SnGeSeTe (Pm)
functional: r2SCAN+rVV10
average distance d_avg from Te to the 3 nearest atoms: 2.858 Å

HfNbN2 (P-6m2)
functional: GGA-PBE
density: 11.09 g/cm³
mean nearest-neighbour (NN) spacing: 2.232 Å
lattice parameter a: 3.051 Å
c lattice constant: 5.560 Å
average distance d_avg from Hf to the 6 nearest atoms: 2.268 Å

Y2Au2SnGe (P3m1), 1 + 1 superlattice
functional: r²SCAN
formation enthalpy: -0.91 eV/atom

CdZn3SeSTe2 (P3m1), 1 + 1 superlattice
functional: PET-OMat-S+D3(BJ) (machine-learned potential)
single-crystal elastic constant C44: 13.54 GPa
frequency of the highest optical mode at Γ in the computed cell: 287.2 cm^-1
Poisson's ratio (Voigt–Reuss–Hill average): 0.351
polycrystalline longitudinal sound velocity: 3.683 km/s
polycrystalline transverse sound velocity: 1.762 km/s
elastic-constant Debye temperature TD: 199.1 K